1. (010) monoclinic Mo₂WC₃ surface (Cm, #8), t_film = 7.2 Å: PBEsol WF 4.45 eV
2. (11-20) rhombohedral BAlAsBi surface (R3m, #160), t_film = 5.9 Å: PBE+D4 (remark: doubtful: the gap is so narrow that the bands may be crossed or inverted) calculated electronic band gap 0.11 eV
3. rhombohedral InGaAsBi (R3m, #160), zinc incorporated on the indium sublattice (ZnIn), 1-in-7 replacement: r2SCAN cell parameter a 4.355 Å, c 21.63 Å, mean dopant–neighbour distance over the 4 closest atoms 2.567 Å, ΔV/V (per-atom volumes) -1.906 %
4. orthorhombic CaSr₃As₂H₂ (Fmmm, #69): PBEsol crystallographic density D_x 3.848 g cm⁻³, mean distance to the closest neighbouring atom 2.629 Å, cell parameter a 7.997 Å, b-axis lattice constant 9.865 Å, c 9.950 Å, average bond length from Sr to its 2 closest atoms 2.509 Å